Within r2SCAN ΔSCF on r2SCAN+rVV10 geometries, a Cl atom (bonded to Nb; Cl-Nb 2.31 Å) of intact adsorbed NbCl5 on OH-terminated amorphous HfO2 (6.7 OH nm⁻²) (surface coverage 0.84 nm⁻²) (remark: not checked against measurements; one small patch, and a learned potential made the glass; a bond of the surface opens) is found to have a Cl 2p3/2 chemical shift referenced to gas-phase NbCl5, mean of 5 Cl bonded to Nb of -2.23 eV, an initial-state contribution to the Cl 2p3/2 XPS shift relative to Cl bonded to Nb in the isolated NbCl5 molecule, averaged over 5 such atoms of -1.46 eV and a chlorine 2p3/2 shift, final-state (screening) part, relative to Cl bonded to Nb in gaseous NbCl5, averaged over 5 such atoms of -0.77 eV.